Task: estimate the GGA-PBEsol result for the (110) facet of AuIrMn₂ (space group P4/mmm) (film 7.9 angstroms in thickness) (remark: not the ground state).
Answer: average nearest-neighbor distance ⟨dNN⟩ 2.616 angstrom, geometric slab thickness excluding atomic radii 6.242 angstrom and separation of the closest pair of atoms 2.519 angstrom

Q: What does rev-vdW-DF2 give for a sheet of PdBr2 (space group R-3m) (1 layer)?
A: The average nearest-neighbor distance ⟨dNN⟩ is 2.637 angstrom, the thickness between the outermost atoms is 2.991 angstrom and the unit-cell parameter a is 3.763 angstrom.